Relaxed structures from a DFT study of Pt on Si's site next to Sn on Si's site in Si (Fd-3m)

They can include metastable forms, forms that only their symmetry keeps from distorting, and reference structures, such as a clean host or a free molecule. Many lattices were held, and may come from another functional. Learned potentials proposed many of the starting structures, and made any amorphous part.

A supercell with the defect (1 Pt, 214 Si and 1 Sn atoms, charge +1, net moment 1 μB), relaxed in HSE06:
216
Lattice="16.3327 0 0 0 0 16.3327 0 -16.3327 0" pbc="T T T"
Si 14.302 -12.96 0.65
Si 6.125 -15.652 0.684
Si 11.528 -15.683 0.707
Si 3.434 -12.899 0.685
Si 8.843 -12.933 0.681
Si 0.679 -10.208 0.679
Si 6.131 -10.2 0.684
Si 11.571 -10.211 0.677
Si 3.397 -7.485 0.68
Si 8.838 -7.498 0.685
Si 14.288 -7.49 0.682
Si 0.669 -4.761 0.673
Si 6.117 -4.768 0.683
Si 11.535 -4.8 0.693
Si 8.825 -2.054 0.693
Si 3.402 -2.036 0.674
Si 0.768 -15.515 0.759
Si 14.149 -2.133 0.771
Si 4.769 -14.287 2.044
Si 2.042 -11.563 2.042
Si 7.486 -11.567 2.043
Si 12.924 -11.586 2.025
Si 10.206 -8.853 2.044
Si 4.761 -8.843 2.041
Si 15.651 -8.848 2.04
Si 2.036 -6.12 2.039
Si 7.48 -6.128 2.043
Si 12.925 -6.135 2.047
Si 4.757 -3.403 2.042
Si 10.196 -3.409 2.048
Si 7.476 -0.682 2.05
Si 10.188 -14.288 2.058
Si 15.646 -14.256 2.081
Si 15.646 -3.421 2.059
Si 2.053 -0.681 2.053
Si 12.882 -0.685 2.093
Si 8.836 -15.66 3.413
Si 14.288 -15.656 3.411
Si 3.412 -15.645 3.414
Si 0.683 -12.902 3.427
Si 6.128 -12.928 3.406
Si 11.569 -12.936 3.401
Si 3.404 -10.203 3.403
Si 8.848 -10.211 3.405
Si 14.293 -10.217 3.393
Si 0.677 -7.484 3.401
Si 6.122 -7.487 3.404
Si 11.565 -7.494 3.408
Si 3.396 -4.763 3.401
Si 8.838 -4.77 3.409
Si 14.281 -4.778 3.417
Si 11.535 -2.053 3.438
Si 0.669 -2.035 3.4
Si 6.117 -2.044 3.407
Si 2.04 -14.288 4.767
Si 7.486 -14.287 4.768
Si 12.928 -14.292 4.768
Si 4.764 -11.565 4.761
Si 10.21 -11.57 4.764
Si 15.649 -11.554 4.778
Si 12.927 -8.855 4.762
Si 2.042 -8.841 4.761
Si 7.485 -8.847 4.764
Si 4.761 -6.123 4.762
Si 10.205 -6.128 4.767
Si 15.652 -6.13 4.769
Si 2.036 -3.4 4.759
Si 7.48 -3.404 4.768
Si 12.925 -3.408 4.774
Si 4.767 -0.682 4.774
Si 10.19 -0.681 4.785
Si 15.649 -0.681 4.771
Si 0.68 -15.65 6.126
Si 6.131 -15.65 6.128
Si 11.567 -15.653 6.129
Si 3.406 -12.926 6.122
Si 8.85 -12.931 6.126
Si 14.29 -12.929 6.127
Si 0.683 -10.198 6.126
Si 6.126 -10.207 6.124
Si 11.569 -10.211 6.127
Si 3.403 -7.484 6.122
Si 8.845 -7.488 6.127
Si 14.289 -7.487 6.127
Si 0.677 -4.761 6.123
Si 6.122 -4.766 6.125
Si 11.566 -4.768 6.131
Si 3.396 -2.041 6.125
Si 8.839 -2.046 6.136
Si 14.288 -2.043 6.128
Si 4.771 -14.284 7.477
Si 10.211 -14.29 7.489
Si 15.653 -14.289 7.486
Si 2.046 -11.562 7.48
Si 7.489 -11.567 7.483
Si 12.931 -11.57 7.49
Si 4.765 -8.845 7.483
Si 10.208 -8.847 7.486
Si 15.654 -8.843 7.482
Si 2.042 -6.122 7.48
Si 7.485 -6.125 7.486
Si 12.926 -6.123 7.493
Si 4.762 -3.401 7.482
Si 10.206 -3.405 7.491
Si 15.65 -3.401 7.487
Si 2.04 -0.677 7.487
Si 7.491 -0.68 7.492
Si 12.93 -0.679 7.488
Si 3.418 -15.652 8.83
Si 14.292 -15.65 8.845
Si 0.686 -12.925 8.837
Si 6.128 -12.927 8.841
Si 3.406 -10.206 8.844
Si 8.849 -10.208 8.846
Si 14.291 -10.201 8.841
Si 0.683 -7.488 8.835
Si 6.126 -7.486 8.846
Si 11.569 -7.488 8.85
Si 3.404 -4.763 8.842
Si 8.848 -4.767 8.85
Si 0.678 -2.04 8.848
Si 6.131 -2.044 8.839
Si 11.57 -2.039 8.85
Si 8.852 -15.647 8.853
Si 11.571 -12.931 8.852
Si 14.292 -4.755 8.856
Si 2.07 -14.276 10.181
Si 7.484 -14.289 10.205
Si 12.939 -14.289 10.211
Si 4.772 -11.563 10.201
Si 10.209 -11.569 10.209
Si 15.667 -11.552 10.191
Si 2.045 -8.842 10.201
Si 7.49 -8.844 10.206
Si 12.93 -8.85 10.208
Si 4.765 -6.122 10.205
Si 10.21 -6.126 10.208
Si 15.649 -6.139 10.193
Si 2.042 -3.402 10.203
Si 7.486 -3.405 10.205
Si 12.924 -3.387 10.224
Si 4.78 -0.677 10.189
Si 10.209 -0.687 10.213
Si 15.653 -0.67 10.209
Si 0.723 -15.654 11.531
Si 0.683 -4.788 11.541
Si 3.433 -2.046 11.538
Si 6.127 -15.652 11.565
Si 11.566 -15.632 11.579
Si 3.415 -12.924 11.563
Si 8.839 -12.924 11.563
Si 14.298 -12.911 11.551
Si 0.686 -10.199 11.564
Si 6.128 -10.203 11.565
Si 11.571 -10.211 11.569
Si 3.405 -7.482 11.564
Si 8.85 -7.487 11.57
Si 14.29 -7.489 11.567
Si 6.128 -4.766 11.567
Si 11.569 -4.764 11.575
Si 8.843 -2.043 11.572
Si 14.301 -2.012 11.599
Si 4.77 -14.287 12.925
Si 10.186 -14.29 12.929
Si 15.765 -14.216 12.861
Si 7.485 -11.566 12.928
Si 12.939 -11.57 12.928
Si 2.072 -11.54 12.914
Si 10.211 -8.851 12.928
Si 4.771 -8.837 12.922
Si 15.653 -8.846 12.927
Si 2.04 -6.128 12.927
Si 7.485 -6.129 12.926
Si 12.928 -6.129 12.93
Si 4.768 -3.405 12.925
Si 10.186 -3.421 12.926
Si 15.646 -3.443 12.894
Si 2.091 -0.671 12.886
Si 7.48 -0.682 12.929
Si 12.865 -0.696 12.983
Pt 14.195 -15.457 14.089
Si 0.769 -2.121 14.153
Si 3.417 -15.651 14.29
Si 8.835 -15.655 14.293
Si 0.727 -12.888 14.294
Si 6.127 -12.927 14.29
Si 11.567 -12.94 14.27
Si 3.418 -10.19 14.291
Si 8.852 -10.214 14.286
Si 14.292 -10.206 14.288
Si 0.68 -7.487 14.289
Si 6.131 -7.488 14.29
Si 11.567 -7.491 14.291
Si 3.412 -4.774 14.283
Si 8.835 -4.775 14.298
Si 14.288 -4.772 14.295
Si 11.524 -2.073 14.322
Si 6.124 -2.045 14.29
Si 2.091 -14.247 15.643
Si 15.653 -11.568 15.642
Si 4.781 -11.55 15.648
Si 2.04 -8.847 15.65
Sn 15.611 -0.658 15.629
Si 7.481 -14.29 15.654
Si 12.87 -14.343 15.662
Si 10.21 -11.575 15.658
Si 7.49 -8.853 15.652
Si 12.931 -8.849 15.65
Si 4.766 -6.133 15.653
Si 10.19 -6.146 15.652
Si 15.649 -6.132 15.652
Si 12.881 -3.455 15.656
Si 2.053 -3.414 15.652
Si 7.475 -3.411 15.654
Si 4.771 -0.681 15.651
Si 10.174 -0.692 15.663
